First-principles data

hybrid DFT (HSE06) gives Ru3V2Ge2 [#160] (remark: doubtful: it includes the strain energy of another functional's geometry) an enthalpy of formation of -0.57 eV atom⁻¹. hybrid DFT (HSE06) predicts that Ga4InAgTe8 [#5] (remark: doubtful: it includes the strain energy of another functional's geometry) has an enthalpy of formation of -0.42 eV atom⁻¹.